Computed values

IrZn₂Ge in P6₃/mmc, hexagonal, (0001) facet, 4.1 Å slab by DFT-r2SCAN (remark: doubtful) => workfunction 3.6 eV
BaCuGe3 in I4mm, (100) surface, 6.8 Å film by HSE12s+SOC => workfunction 3.7 eV
Sr2CaIr in Pnma, (010) surface, 4.8 Å film by vdW-DF3-opt1 => workfunction 2.8 eV
Au₂Ag₃, (100) slab, approximately 10 Å thick, with Cu on the outermost Ag sites by HSEsol (remark: doubtful) => workfunction 4.8 eV
Sr₃Zn₂Sn₄, (110) slab, ~9 Å thick, indexed on the ordered crystal's axes, outermost Sn replaced by Si by DFT-HSE06 => workfunction 3.1 eV
Co₂NiGa₃ in P-3m1, trigonal, (10-10) facet, 3.5 Å slab by DFT-PBEsol => workfunction 4.4 eV
Rh5Cu in P4/mmm, (110) surface, 7.6 Å film by SOGGA => workfunction 5.1 eV
Zr₈N₂O in C2/m, monoclinic, (010) facet, 11.5 Å slab by HSE12s => workfunction 2.9 eV
Ti₄GaC₂S in P-6m2, hexagonal, (11-20) facet, 4.7 Å slab by DFT-PBEsol => workfunction 3.8 eV
GdPtP in P-6m2, hexagonal, (11-20) facet, 4.1 Å slab by DFT-PBEsol => workfunction 3.9 eV
Ca₅Au₄In in P4/mmm, tetragonal, (101) facet, 10.5 Å slab by DFT (LDA) => workfunction 3.6 eV
YRhPO in P4/nmm, tetragonal, (101) facet, 10.5 Å slab by DFT-HSE06 => workfunction 4.5 eV